Simulation summary

## CuZrF₆ in C2/m
SevenNet-0 (machine-learned potential) results
heat of formation: -2.80 eV/atom

## JBW-type SiO₂, F replacing O (site 2 of 4), site fraction 1/24
BLYP results
remark: doubtful: the cell's symmetry or starting geometry may have kept it from a lower structure
largest atomic spin magnetic moment: 0.131 μ_B

## CuPS in Pnma, Te replacing P, site fraction 1/8
optB88-vdW results
remark: doubtful: it includes the strain energy of another functional's geometry
ΔE_sub: 1.35 eV

## Ag₂Zn₈Ga (001) surface in C2/m, thickness t = 19.0 Å
PBEsol results
calculated band-gap energy: 0.00 eV

## TiPt₁₂Sn₃ in P4/mmm, neutral Pt monovacancy (site 4 of 5), 32-atom cell, chemical potentials of the pure elements
r2SCAN+SOC results
remark: doubtful: it includes the strain energy of another functional's geometry
formation energy: 1.24 eV

## In₄Ga₃BP₈ in P2, neutral P monovacancy (site 3 of 4), 32 atoms per supercell
HSE06 results
calculated max. energy gap near E_F: 0.648 eV
calculated occupied-unoccupied gap: 0.000 eV

## MgY₂Ag (110) surface in P4/mmm, thickness t = 5.2 Å
r2SCAN+SOC results
work function φ: 3.59 eV

## ZnTa₂O₆ in C2
PBEsol results
ε_s: 14.8
experiment: ZnTa2O6 (Pbcn): static permittivity 38 (ceramic, microwave frequency)

## lacunar spinel V₄GaS₈ (001) surface in F4̄3m, thickness t = 4.8 Å
r2SCAN+rVV10 results
remark: doubtful
ionization potential: 5.35 eV

## Fe₄ZnGa (110) surface in C2/m, thickness t = 10.5 Å
HSE06 results
calculated band-gap energy: 0.00 eV

## Ba3Ca4 in I4/mmm
PBEsol results
calculated band-gap energy: 0.00 eV

## YPdAs in P31m, neutral As monovacancy (next to 3 Pd and 6 Y), 27-atom cell, chemical potentials of the pure elements
HSE06 results
remark: doubtful: it includes the strain energy of another functional's geometry
formation energy: 4.61 eV

## Mg2Pd9Au in P4/mmm, Ga substituting for Au, 1 in 4
HSE06 results
density of states N(E) averaged over approximately E_F ± 0.4 eV: 0.616 states/eV per atom

## BiSb₇O₁₂ in P1
r2SCAN results
m_e*: 0.80 m₀

## Ca₃PBr₃ in Pm3̄m
vdW-DF2 results
bulk modulus K: 36 GPa

## CoCl₃, neutral Cl monovacancy in a sheet, 32 atoms per supercell
HISS results
remark: doubtful
ionization potential: 8.39 eV